DFT results

With r²SCAN+rVV10, we obtain for GaSn3As5 (space group #4) an E_f of -0.1 eV per atom.

With r²SCAN, we obtain for NiBe3 (space group #221) an E_f of -0.3 eV per atom.

With r²SCAN+D4, we obtain for CdC2Br2 (space group P-3m1) an E_f of -0.6 eV per atom.

With r²SCAN+rVV10, we obtain for MgNi2Bi (space group #38) an E_f of 0.0 eV per atom.

Calculations on Tl4TiO4 (space group #14) with r²SCAN yield an E_f of -1.6 eV per atom.

With r²SCAN, we obtain for Pd3Si (space group #140) an E_f of -0.5 eV per atom. In the lab, Pd3Si (Pnma) shows a formation enthalpy of -253 kJ/mol (298 K).

With r²SCAN, we obtain for SmAgUO5 (space group P21/c) an E_f of -2.9 eV per atom.

With GGA-PBEsol, we obtain for La2Rh3Ge (space group #166) an E_f of -0.8 eV per atom.

Calculations on NbGe3 (space group P4/mmm) with r²SCAN yield an E_f of 0.1 eV per atom.

Calculations on PdZrF8 (space group #66) with r²SCAN+rVV10 yield an E_f of -2.7 eV per atom.

Calculations on Li2Y2FeS5 (space group #8) with r²SCAN yield an E_f of -1.8 eV per atom.

With r²SCAN+rVV10, we obtain for Ga2Sn2O3 (space group #2) an E_f of -1.5 eV per atom.

With r²SCAN, we obtain for Y4InN5 (space group #123) an E_f of -1.4 eV per atom.

With r²SCAN+rVV10, we obtain for La2CoTiS5 (space group P4mm) an E_f of -1.7 eV per atom.

With r²SCAN+rVV10, we obtain for HfO(CO3) (space group #14) an E_f of -2.5 eV per atom.

With r²SCAN, we obtain for PdSi6 (space group Cmcm) an E_f of -0.1 eV per atom.